First-principles data

r2SCAN meta-GGA predicts that the 16 O atoms (those within 4 Å of the defect) at an O vacancy holding one H (charge -1; as H on metal; the missing O was bonded to 3 In; nearest metals In at 1.7 Å, In at 1.9 Å, In at 2.3 Å, Zn at 3.0 Å and In at 3.8 Å) in amorphous In-Zn oxide (In:Zn = 5:1) (remark: not checked against measurements; a learned potential made the glass; it may ionize in a larger cell; metals trap two of the electrons, and in HSE06 such forms are almost never as stable as charge +1; without the cell's charged background, about 0.2 eV higher per unit of positive charge) has a mean initial-state O 1s binding-energy shift (relative to the same atoms without the defect) of -0.12 eV.
rev-vdW-DF2 predicts that a bilayer of HfSSe (Se-Hf-S from the bottom) on SnS2 midway between AbC AcB and AbC BaC stacking (sites lettered from the bottom, anions in capitals, strained to a common lattice) (remark: not checked against measurements; sensitive to the choice of valence shells) has an energy relative to AbC AcB stacking of 10.95 meV per unit cell and an interlayer spacing between the facing atomic planes of 3.142 Å.
r2SCAN+rVV10 gives the reaction Si-N + H2S → Si-SH + H-N of one molecule with one Si-N bond in amorphous SiOCN containing 11 atomic percent hydrogen (modeled as Si40O40N18C10H14) (product, typical Si–N bond of 1.74 Å, attacked Si: 2 O, 2 N, leaving N: 3 Si at 107°, 124° to the bond) (remark: the glass is a bond-switching model) a distance from the attacked Si to the leaving N of 2.76 Å, a distance from the attacked Si to the molecule's S of 2.18 Å, a distance from the molecule's S to the transferred H of 2.22 Å and a distance from the leaving N to the transferred H of 1.02 Å.
r2SCAN-D4/SMD//B3LYP-D4 gives the aqueous cleavage of the Ge-Ge bond of GeH2-Ge on an edge of a ten-atom cage cut from germanium and capped with H, as on a (100) face (a cluster model of germanium) by water (microsolvated by 3 additional waters, in pure water, direct adduct-free channel) (remark: this method missed its lab check; the change with temperature is unreliable; rough, as its top isn't a saddle; ωB97M-V's barriers for Ge and SiGe are far above those from measured etch rates) a log10 of the Eyring rate per bond in s⁻¹ (80 °C, in pure water) of -11.9 and a log10 of the Eyring rate per bond in s⁻¹ (160 °C, in pure water) of -8.8.
DFT (PBEsol) gives the band of the bend of OH bonded to Ga (mixed with the bend of OH bonded to two Zn; one mode per cell) at the reacting site after the step O-H* + O-ZnEt* → (O)2Zn* + C2H6 (earlier: ZnEt2 binds at O-H and loses Et as C2H6) on amorphous InGaZnO4 surface with 6.9 OH groups per nm² (supercell cross-section 1.2 nm²) (remark: not checked against measurements; one small patch, and a learned potential made the glass; the product may have lower forms; rough, from few k-points) an infrared intensity (per cell, summed over both in-plane directions) of 79 km/mol.
PBE0-D3(BJ)/SMD//B3LYP-D4 predicts that Si–H oxidation in SiH(SiH3)(OH)–H (Si cluster model) by H2O2(aq) (microsolvated by 3 additional H2O, etchant at 1 M, multistep oxidative route, not the lowest identified) (remark: this method missed its lab check) has a Gibbs energy barrier at 25 °C (largest rise from the reactants or any minimum reached first) of 107.9 kJ/mol.
HISS predicts that O vacancy with added S near the amorphous SiO2/amorphous InGaZnO4 interface (a-SiO2 side of interface 1, d = 1.6 Å) (remark: one site in one model; the same calculation in HSE06 missed its lab check) has a transition level above valence band of amorphous InGaZnO4 (+2/0) of 1.48 eV.
r2SCAN+rVV10 predicts that antipolar orthorhombic Hf0.5Zr0.5O2 (Pbca) with 3.12% N substitution on the anion sublattice and 1.56% compensating vacancies on the O sublattice (Hf16Zr16O61N2 SQS supercell, one configuration, matched to the polar phase's (111) plane at 0% biaxial strain, own lowest-energy orientation) has an effective coordination number of N of 3.8 and a mean bond length of N of 2.125 Å.